Simulation summary

## rhombohedral Sc4AgIn2Ga in R-3m, no. 166, (10-10) slab, film thickness 7.0 Å
WC results
work function: 3.2 eV